Calculated properties

Within DFT-r2SCAN, the La-Cu-Au-In compound LaCuAu₄In₂ (space group R3̄m) is found to have a Re ε_r at 633 nm wavelength of -8.9 and an imaginary part of the dielectric function at 633 nm of 17.

Within DFT-r2SCAN, TaMn2Ni9 (space group P4/mmm) is found to have a Re ε_r at 633 nm wavelength of 3.5 and an imaginary part of the dielectric function at 633 nm of 33.

Within DFT-r2SCAN, Sr₂Pd₃AgSb₄ (strontium palladium silver antimonide) (space group P4̄m2) is found to have a Re ε_r at 633 nm wavelength of -5.5 and an imaginary part of the dielectric function at 633 nm of 6.8.

the Sr-La-Au compound Sr₃La₃Au₄ (space group Amm2) was studied in DFT-r2SCAN, where its Re ε_r at 633 nm wavelength equals -9.0 and its imaginary part of the dielectric function at 633 nm equals 13.